Formula, Case, Method, Remark, Result
Q³ α-cristobalite SiO2(101) surface (4.9 SiOH nm⁻²), "band of the Hf-Cl stretch of Cl bonded to Hf (one mode per cell) at the reacting site after the step La-O-H* + HfCl4 → La-O-HfCl3* + HCl (earlier: LaCp3 binds at O-H and loses Cp as CpH, then H2O replaces the grafted group's Cp with OH, releasing CpH (twice)), computational cell 1.6 nm² in area", rev-vdW-DF2, the product may have lower forms, mean bond length ⟨r⟩ of the stretching bonds 2.369 Å
non-crystalline Al3O3N, "reaction Al-O + H2 → Al-H + H-O of one molecule with one Al-O bond, at one 1.78 Å bond picked for a low product, with the attacked Al bonded to 4 O and 1 N, and the leaving O to 3 Al at angles of 131° and 134° to the bond", PBE0-D3(BJ) on r²SCAN+rVV10 geometries, a learned potential made the glass; the attacked bond doesn't fully break, calculated zone-center band gap of the transition-state supercell 5.73 eV; calculated Γ-point band gap of the product supercell 5.64 eV
the aqueous equilibrium [Co(HSO4)(H2O)5]²⁺ ⇌ [Co(SO4)(H2O)5]⁺ + H⁺, "ligand, in any protonation state: sulfate", r²SCAN-D4/SMD//B3LYP-D4 with 12 explicit outer waters, the same calculation in ωB97M-V/SMD missed its lab check; the method's mean absolute error on like measurements is 2.6 log units, acidity constant pK_a at 25 °C -8.9
[Pb(C4H5O6)(H2O)4]⁺(aq) ⇌ [Pb(C4H4O6)(H2O)](aq) + 3 H2O + H⁺(aq), "ligand, in any protonation state: L-tartrate", PBE0-D3(BJ)/SMD//B3LYP-D4 with no outer waters and a literature proton hydration energy, the same calculation in ωB97M-V/SMD missed its lab check; the method's mean absolute error on like measurements is 4.1 log units, acidity constant pK_a at 25 °C -0.5